bare GaN(10-10), Cl atom (in Cl4Si2; bonded to Si; one of 2 alike) of reacted Si2Cl6 (split into Cl4Si2 (on Ga and N) and 2 × Cl (on Ga)), coverage 1.01 per nm² / r2SCAN+rVV10 (remark: other products may be lower) / internuclear distance of the chlorine-silicon bond: 2.02 Å / height z (z = 0 at the top heavy atom of the adsorbate-free surface): 3.3 Å
(2×2)-O_fcc/Ir(111) at θ_O = 0.25, Cl atom (bonded to Si, and to Ir of the surface) of intact adsorbed SiMeCl3, coverage 0.98 × 10¹⁴ cm⁻² / r2SCAN+rVV10 (remark: at best metastable, as a reacted form is lower) / internuclear distance of the chlorine-silicon bond: 2.10 Å / r(Cl_ads–Ir_surf): 2.62 Å / height z (z = 0 at the top heavy atom of the adsorbate-free surface): 1.4 Å
bare Cu2O(111), Cl atom (in Cl3Si; bonded to Si; one of 2 alike) of reacted SiCl4 (split into Cl3Si (on Cu and O) and Cl (on Cu)), coverage 0.81 per nm² / r2SCAN+rVV10 (remark: another termination may be more stable; the surface is metastable, as it has a lower form; includes a rearrangement of the slab; other products may be lower) / internuclear distance of the chlorine-silicon bond: 2.01 Å / height z (z = 0 at the top heavy atom of the adsorbate-free surface): 2.1 Å
monoclinic ZrO2(-111) hydroxylated to 4.5 bridged OH groups/nm², Cl atom (bonded to Si; accepting an H bond from O) of intact adsorbed Si(nPr)Cl3, coverage 0.75 × 10¹⁴ cm⁻² / r2SCAN+rVV10 (remark: partly dissociated, with a bond stretched by over 18%; at best metastable, as a reacted form is lower; a bond of the surface opens) / internuclear distance of the chlorine-silicon bond: 2.26 Å / acceptor···H separation in the H bond accepted from O–H: 2.00 Å / height z (z = 0 at the top heavy atom of the adsorbate-free surface): 1.3 Å
clean W(110) surface, Cl atom (bonded to Si; one of 2 alike) of intact adsorbed Si2Cl6, coverage 0.88 × 10¹⁴ cm⁻² / r2SCAN+rVV10 (remark: at best metastable, as a reacted form is lower) / internuclear distance of the chlorine-silicon bond: 2.03 Å / height z (z = 0 at the top heavy atom of the adsorbate-free surface): 5.6 Å
clean Mo(110) surface, Cl atom (bonded to Si, and to Mo of the surface; one of 2 alike) of intact adsorbed SiMeCl3, coverage 0.89 × 10¹⁴ cm⁻² / r2SCAN+rVV10 (remark: at best metastable, as a reacted form is lower) / internuclear distance of the chlorine-silicon bond: 2.08 Å / r(Cl_ads–Mo_surf): 2.72 Å / height z (z = 0 at the top heavy atom of the adsorbate-free surface): 2.8 Å